First-principles data

According to HSE06, Ca2O6SnTi [P4mm] has a calculated smallest direct gap of 4.238 eV.

According to HSE06@PBE, GeF2 (germanium(II) fluoride) [P2_12_12_1] (-4.5% (100) biaxial strain, out-of-plane dimension fixed) has a calculated smallest direct gap of 5.612 eV.

At the HSE06 level, a nanosheet of HfSe3 (hafnium triselenide) (constrained to the HfTe3 lattice) shows a calculated smallest direct gap of 1.496 eV.

According to LDA, Sb2S3 (diantimony trisulfide) [P6_1] (at a pressure of 2 GPa) has a calculated smallest direct gap of 1.076 eV. As measured, Sb2S3 (Pnma) at ambient pressure has a smallest direct gap of 1.72 eV (single crystal, optical absorption).

At the r2SCAN+SOC level, 2H-aluminum monophosphide shows a calculated smallest direct gap of 2.837 eV. In the lab, AlP (F-43m) shows a smallest direct gap of 3.6 eV (298 K).

According to RPBE, HfZrO4 (hafnium zirconate) [P-4m2] (-2% (001) biaxial strain) has a calculated smallest direct gap of 4.539 eV.

According to HSE06@PBE, ferroelectric sodium nitrite (strained +4.5% in shear between [001] and [100]) has a calculated smallest direct gap of 4.495 eV. As measured, unstrained NaNO2 (Imm2) has an optical gap of 3.14 eV (293 K).

According to TPSS, NaCl-type lithium bromide (at a pressure of 0.5 GPa) has a calculated smallest direct gap of 5.285 eV. When LiBr (NaCl structure, Fm-3m) at ambient pressure is measured, the band gap is 7.95 eV.